| formula | space group | case | theory | remark | result |
|---|---|---|---|---|---|
| NiCu3Co4P4 | I-42m, no. 121 | - | DFT (r2SCAN) | - | calculated E_gap 0.00 eV |
| ordered NpOI0.25Br0.75 | I4mm, no. 107 | - | rev-vdW-DF2 | doubtful | DOS within ~0.4 eV of EF 1.792 states/eV per atom; spin polarization near EF 99.87 % |
| MoTa3S7Se | R3m, no. 160 | neutral Mo-on-Ta antisite defect (site 2 of 3), simulation box of 36 atoms | HSE06+D3(BJ) | - | DOS within ~0.4 eV of EF 0.403 states/eV per atom |
| Pb3La5Se | P6_3/mcm, no. 193 | neutral C interstitial, 36-atom simulation cell, with respect to the elemental phases | DFT-PBEsol | - | energy of formation 1.50 eV |
| Pt2ZrHf2Se10 | Cm, no. 8 | - | N12-SX | - | calculated E_gap 1.20 eV |
| NbYSi | P4/nmm, no. 129 | Ta dopant on a Nb site, 1 of 8 replaced | GAM | doubtful: it includes the strain energy of another functional's geometry | substitution energy E_sub 0.09 eV |
| SbTe | P-3m1, no. 164 | As dopant on a Sb site (site 1 of 3), 1 of 24 replaced | r2SCAN+D3(BJ) | - | lattice constant a 4.285 Å; cell parameter along the c axis 24.22 Å; avg. dopant–NN distance (6 neighbors) 3.000 Å; ΔV_atom/V_atom -0.582 % |
| SnCdNa2Br6 | R3, no. 146 | neutral Br monovacancy (site 2 of 2), simulation box of 30 atoms | DFT-PBEsol | doubtful | net spin magnetic moment per cell 0.094 μB; maximum local spin moment 0.024 μB |